We ran DFT (r2SCAN) on an In atom (bonded to 5 O and 1 H; to 6 O without the defect; 2.30 Å from the defect) at an O vacancy holding one H (charge +1; as H on metal; the missing O was bonded to 3 In and 1 Zn; nearest metals In at 2.2 Å, In at 2.5 Å, Zn at 2.5 Å, In at 2.5 Å and In at 3.0 Å) in non-crystalline In–Ga–Zn oxide with [In]:[Ga]:[Zn] = 1:3:6 (remark: such values missed their lab check, which had only other elements; a learned potential made the glass; the sign means little, as η is near 1) and found that its QCC C_Q for In-115 is 188 MHz and its asymmetry parameter η of the electric field gradient tensor is 0.92.
We ran r2SCAN+rVV10 on initially bare tetragonal SrTiO3(001), TiO2-ended, after replacing 14.9 O per nm² by S (1.21 nm² cell) (remark: a rebuilt layer, which a real surface needn't reach; from a provisional projection) and found that its ⟨ICOHP⟩ of intact Ti–O back bonds before modification (lifted surface Ti bearing 3 added S) is -5.66 eV and its average ICOHP of the intact Ti–O back bonds after modification for a lifted surface Ti atom bonded to 3 added S is -6.40 eV.
We ran hybrid DFT (HSE06) on Ta in an interstitial position (Ta_{i}) in A-type La2O3 and found that its closest tantalum–oxygen distance, charge state 0 is 2.26 angstrom and its closest tantalum–oxygen distance, charge state -1 is 2.28 angstrom.
When S on P's site next to S on P's site in zinc-blende GaP (space group F-43m) (charge +1, spin 1/2, about C2v symmetry, nucleus: P with 4 Ga at 2.35 to 2.39 Å, 2.39 Å from the atom with the most spin, mean of 2 alike) is calculated with hybrid DFT (HSE06) (remark: this charge is never the stable one), the N↑ − N↓ in the atom's Voronoi cell is 0.067 electrons, the s-orbital spin population in the atom's PAW sphere is 0.006 electrons, the atomic p spin population ρp (PAW sphere) is 0.028 electrons and the integrated d spin density inside the atomic PAW sphere is 0.003 electrons.
We ran B3LYP-D4/C-PCM on the third transition state in the aqueous cleavage of the Si-As bond of SiF3-AsH2 (a cluster model of arsenic-doped silicon) by HF (3 further explicit waters, etchant at 1 mol/L, associative path; at this point: Si-As breaks and H transfer) and found that its distance between the central Si and the leaving As is 2.488 angstrom and its imag. freq. (abs. value) is 757 cm⁻¹.
When the product complex for the gas-phase abstraction reaction Ga(C2H5)3 + O → Ga(CH3CH)(C2H5)2 + OH (triplet) is calculated with ωB97X-D3(BJ), the C–H distance (bond broken in the reaction) is 3.95 angstrom, the MBO(C–H) for the bond broken during the reaction is 0.00, the O–H separation for the bond created by the reaction is 0.96 angstrom and the Mayer bond order for the oxygen–hydrogen bond established in the course of the reaction is 0.95.
When an ordered monolayer of the carboxylic acid C13H10O2 (R-COOH → RCOO* + H*, R = biphenyl-4-yl, H* on a surface anion) on bare wurtzite ZnO(10-10) (3.98 molecules per nm², 2 per cell) is calculated with optB88-vdW on rev-vdW-DF2 geometries (remark: not checked against measurements), the reaction energy per molecule relative to the uncoated surface and gas-phase molecules (negative = favorable) is -3.12 eV.
When a C atom (bonded to O and Co, and to Rh of the surface; one of 3 alike) of intact adsorbed Co(CO)3(NO) on clean Rh(111) surface (coverage 1.01 per nm²) is calculated with r2SCAN ΔSCF on r2SCAN+rVV10 geometries (remark: not checked against measurements; at best metastable, as a reacted form is lower), the C 1s BE shift (adsorbate-free surface WF added, ref. C bound to O and Co in Co(CO)3(NO) gas) is -2.94 eV, the initial-state part of the C 1s shift (relative to C bonded to O and Co in gaseous Co(CO)3(NO), after adding the adsorbate-free surface's work function) is 0.12 eV and the final-state (screening) part of the C 1s shift (relative to C bonded to O and Co in gaseous Co(CO)3(NO), after adding the adsorbate-free surface's work function) is -3.06 eV.
When Ir in place of one Si atom in the top plane of the Co/Si-terminated CoSi(100) surface is calculated with BEEF-vdW on rescaled rev-vdW-DF2 geometries (remark: the same calculation in rev-vdW-DF2 missed its lab check on pure metals), the energy of segregation from the corresponding site 4.4 Å deep to this site (negative if favorable) is -0.64 eV.
When the oxo-transfer reaction IrH(PF3)3 + N2O → IrH(O)(PF3)3 + N2 in the gas phase is calculated with ωB97M-V//ωB97X-D3(BJ) (remark: this method missed its lab check on transition metals' reaction enthalpies; a species has a lower, rearranged form; strong spin-orbit coupling is left out; a species is a high-lying triplet, not what would really form), the reaction enthalpy ΔHr (298 K) is -35.2 kJ mol⁻¹, the Gibbs free energy of reaction at 100 °C and 1 bar is -35.6 kJ mol⁻¹, the Gibbs free energy of reaction at 200 °C and 1 bar is -35.6 kJ mol⁻¹, the Gibbs free energy of reaction at 300 °C and 1 bar is -35.7 kJ mol⁻¹ and the Gibbs free energy of reaction at 400 °C and 1 bar is -35.9 kJ mol⁻¹.
We ran optB88-vdW//rev-vdW-DF2 on the reaction SiBr2I* → SiBrI* + Br* on Si/Ti-terminated C54-TiSi2(131) (axes a < b < c) (remark: not checked against measurements; a bond is so stretched that an adsorbate may be little more than its pieces) and found that its surface reaction energy ΔE, each adsorbate in its own cell is -1.20 eV.
When gaseous Co(acac)(OOH) (acac: acetylacetonate) is calculated with r2SCAN-D4//ωB97X-D3(BJ), the energy of the doublet relative to the quartet is 6.2 kJ mol⁻¹.
We ran LAK on r2SCAN geometries on an In atom (bonded to 6 O at 2.10 to 2.38 Å) in non-crystalline In–Ga–Zn oxide with [In]:[Ga]:[Zn] = 1:3:2 (defect-free, quenched sample 8) (remark: such values missed their lab check, which had only other elements; a learned potential made the glass) and found that its QCC C_Q for In-115 is -147 MHz.
We ran DD-PBE0 on r2SCAN geometries on an added Mo atom in a-Na2Si2O5 (charge +2, mean over cells) (remark: not checked against measurements; a learned potential made the glass; a lower path may be missing) and found that its ΔE‡ for 10 Å migration from the lowest-energy site is 2.35 eV.
When an In atom (bonded to 6 O at 2.08 to 2.37 Å) in non-crystalline In–Ga–Zn oxide with [In]:[Ga]:[Zn] = 2:3:1 (defect-free, quenched sample 6) is calculated with r2SCAN with semicore states (remark: such values missed their lab check, which had only other elements; a learned potential made the glass), the QCC C_Q for In-115 is -186 MHz.
When Sc on Hf's site next to Si on Hf's site in monoclinic HfO2 (space group P21/c) (charge 0, spin 1/2, about C1 symmetry) is calculated with r2SCAN on HSE06 geometries (remark: a lower, rearranged state exists), the sum of Hf atomic spin populations is -0.02 electrons, the sum of O atomic spin populations is 1.02 electrons, the sum of Sc atomic spin populations is 0.00 electrons and the sum of Si atomic spin populations is 0.00 electrons.
When the etch step CH2F2(g) → CH2F (on 1 O) + F (on 2 In) (CH2F2 breaking its C-F bond) on bixbyite-structured In2O3 (111) surface without adsorbates (1.78 nm² cell) is calculated with HSE06-D3(BJ)//r2SCAN+rVV10 (remark: not checked against measurements), the ΔE‡ relative to the adsorbed reactants is 1.97 eV, the energy of the transition state with respect to the infinitely separated reactants is 1.38 eV and the ΔE‡_rev is 3.43 eV.
When a surface Ni atom (bonded to 6 Si, and to Ti of the adsorbate; 1.4 Å below the adsorbate-free surface's top heavy atom) beside intact adsorbed Ti(OMe)4 on bare, unpassivated NiSi(010) (space group No. 62, Pnma setting, b shortest) (coverage 0.89 per nm²) is calculated with RPBE ΔSCF on r2SCAN+rVV10 geometries (remark: its lab check passed, but had no case like this; the thin slab distorts; the surface is metastable, as it has a lower form; partly dissociated, with a bond stretched by over 18%; its calibration, in a metal, may not carry over), the Ni 2p3/2 binding energy (referenced to the Fermi level, calibrated to one measured line) is 853.44 eV.
We ran TASK on a Ga vacancy near the interface of SiO2 on the polar faces of Al0.25Ga0.75N (5.8 Å into the Al0.25Ga0.75N from interface 1, the metal face, (0001), of Al0.25Ga0.75N against SiO2, at a site bonded to 4 N) (remark: one site in one model; the defect moves or rebonds away from this site; includes a wider rearrangement of the stack; not converged with the cell's size; an unsure charge correction; a broken-symmetry spin state; the same calculation in HSE06 missed its lab check) and found that its U_eff (q = +2) is -1.82 eV.
When the reaction O(g) → O(surface) on (11-20) face of 4H-SiC, initially bare, after uptake of 14.9 O per square nanometre (1.07 nm² cell) is calculated with rev-vdW-DF2//r2SCAN+rVV10 (remark: r2SCAN+rVV10 missed its lab check on metals; a lower structure may exist; a rebuilt layer, which a real surface needn't reach), the mean reaction energy between zero coverage and this coverage is -6.93 eV.
When Ni(tmeda)(C2H4)Cl adsorbed on Al-terminated Ni2Al3(10-11) (tmeda: tetramethylethylenediamine) is calculated with rev-vdW-DF2 (remark: this method missed its lab check; some starts fell apart, so it may be short-lived), the formation energy referenced to solid Ni and gas-phase CH4, NH3, HCl and H2 is 4.45 eV.
When anti-site disordering in cubic intermetallic CoAl (space group Pm-3m) (long-range order parameter 0.91, where 1 is ordered and 0 random, begun with parallel moments, atoms at rest, averaged over directions) is calculated with r2SCAN + Kubo-Greenwood on PBEsol geometries (remark: not checked against measurements; from only two cells; a cell was relaxed with other moments than it ended with; this functional tends to overestimate metals' moments), the spin-up residual resistivity (spin parallel to the initial moments) is 130 μΩ-cm and the ρ0↓ (↓ = spin antiparallel to the starting moments) is 600 μΩ-cm.
When an ordered monolayer of the silanetriol C4H12O3Si (O-H* + R-Si(OH)3 → O-Si(OH)2R* + H2O, R = butyl) on Si(111), with one OH on each top Si atom (3.13 molecules per nm², 2 per cell) is calculated with r2SCAN+rVV10 on rev-vdW-DF2 geometries (remark: not checked against measurements; the silanes aren't cross-linked), the reaction energy per molecule relative to the uncoated surface and gas-phase molecules (negative = favorable) is -1.20 eV.
We ran r2SCAN+rVV10 on polar orthorhombic (Pca21) Hf0.75Zr0.25O2 with Si on 3.12% of the cation sites (stress-free, one quasi-random Hf23Zr8SiO64 cell, single domain, axis 1 the long one and 3 along the polarization as counted from fluorite) and found that its frozen-ion piezoelectric stress coefficient e33 is 0.60 C m⁻², its internal-relaxation part of the piezoelectric stress coefficient e33 is -2.18 C m⁻² and its clamped-ion C33 is 453 GPa.
We ran B3LYP-D4/C-PCM on the first intermediate in the aqueous cleavage of the Ge-O bond of Ge(OH)3-OSiH3 (a cluster model of SiGe's oxide) by HF (4 further explicit waters, etchant at 1 mol/L, associative path; at this point: adduct) and found that its distance between the central Ge and the leaving O is 1.869 angstrom, its length of the new Ge-F bond is 1.899 angstrom and its new bond–leaving group bond angle is 178 deg.
When I* on F-precovered (12.3 nm⁻²) Ru/Si-terminated CsCl-type RuSi(110) (0.97 nm² cell) is calculated with optB88-vdW//rev-vdW-DF2 (remark: the same calculation in rev-vdW-DF2 missed its lab check on clean surfaces; the surface itself rearranges; the layer rearranges into a lower form than its reference; the layer has a lower arrangement that the search missed; may include a further rebuilding of the surface), the energy of adsorption (negative = exothermic) is -2.44 eV and the shift in adsorption energy vs. the clean surface (positive if weaker) is 0.23 eV.
When the van der Waals bilayer of monolayer H-WTe2 on polar monolayer Ga2S3 in the α-In2Se3 structure (1×1 on 1×1 cells, the polar layer strained to fit, the polar layer's dipole away from H-WTe2, which lies on its sixfold side) is calculated with r2SCAN+rVV10 (remark: not checked against measurements), the interlayer binding energy is 20.25 meV/Å^2, the vertical separation between the closest atomic planes of neighboring layers is 3.310 angstrom, the electrostatic potential jump across the slab, top minus bottom vacuum is -1.460 V and the electron transfer from the polar layer to H-WTe2 is -5.86 ×10¹² cm⁻².
We ran LAK on r2SCAN geometries on an O atom (bonded to 3 Ga and 1 Zn; 2.82 Å from the defect) at an O vacancy holding two H (charge 0; as two H on metals; the missing O was bonded to 1 In, 1 Ga and 1 Zn; nearest metals Zn at 2.1 Å, Ga at 2.2 Å, In at 2.6 Å, Ga at 2.8 Å and Zn at 3.1 Å) in amorphous In-Ga-Zn oxide (In:Ga:Zn = 1:4:1) (remark: such values missed their lab check; a learned potential made the glass) and found that its ¹⁷O quadrupole coupling C_Q (eQV_zz/h) is 2.11 MHz.
When Hf–O bond cleavage in Hf(OH)3-OHf(OH)3 (a cluster model of HfO2) by HF2⁻ in aqueous solution (6 further explicit waters, etchant at 1 mol/L, a path on which the metal first binds the new group) is calculated with LC-ωPBE-D3(BJ)/SMD//B3LYP-D4 (remark: this method missed its lab check; the change with temperature is unreliable; the metal has fewer neighbors than in many solids, so may react far more easily than its film; the metal may hold too few waters; ωB97M-V's barriers on metals are below measured ones; forms with a further bridge, which can be much lower, were left out), the log10 of the Eyring rate constant per bond (s⁻¹) at 80 °C and 1 M etchant is 4.3.
We ran ωB97M-V//r2SCAN+rVV10 on the reaction In(NMe3)2* + 3 F* → In vacancy + InF3(NMe3)2(g) at a top In atom (originally bonded to 6 F) on InF3(01-12) (1.17 nm² cell) (remark: not checked against measurements; a state may be metastable) and found that its energy required for desorption of the etch product is 2.76 eV.
When a C atom (bonded to 3 H and C; one of 3 alike) of intact adsorbed AlEt3 on bare GaN(10-10) (coverage 1.01 per nm²) is calculated with PBEsol ΔSCF on r2SCAN+rVV10 geometries (remark: its lab check passed, but had no case like this; at best metastable, as a reacted form is lower), the C 1s core-level binding energy (CLBE, from the surface's pre-adsorption vacuum level, aligned to one measured peak) is 289.89 eV.
We ran harmonic transition-state theory on optB88-vdW//rev-vdW-DF2 on the reaction ScCp2Cl* → ScCp2* + Cl* on Al/Sc-terminated Al3Sc(111) precovered with 3.4 CH3CH(CH2)CH3 per nm² (2.03 nm² cell) (remark: the same calculation in rev-vdW-DF2 missed its lab check on clean surfaces' barriers; the barrier may be too high, as the path starts above the reactants' lowest state; may be too fast, as any rise to the separated fragments isn't counted) and found that its base-10 logarithm of the forward reaction rate constant in s⁻¹ at 200 °C is -5.0, its base-10 logarithm of the forward reaction rate constant in s⁻¹ at 300 °C is -2.2, its base-10 logarithm of the forward reaction rate constant in s⁻¹ at 400 °C is -0.2 and its log10 γ (reaction probability per gas-phase collision with the surface, no blocking by the layer, 300 °C) is -13.3.